With HISS, we obtain for the (1 0 1) facet of lanthanum tantalum nitride (La3Ta2N6) in I4/mmm, No. 139 (film thickness 7.9 Å) a calculated band gap of 0.31 eV.
With PET-OMat-S (machine-learned potential), we obtain for B5SbAs4 in R3m, No. 160 a volume of 14.9 Å³/atom.
Calculations on a neutral K vacancy (20-fold site) in K3YbV2O8 in P-3m1 (28-atom cell) with DFT (PBEsol) (remark: doubtful; 4f levels left out; 4f moments left out) yield a largest spin moment on one atom of 0.311 μB.
Calculations on Cd6Zn6S9Te2Se in P31m, No. 157 with rev-vdW-DF2 (remark: doubtful: it includes the strain energy of another functional's geometry) yield an energy of formation of -0.70 eV/atom.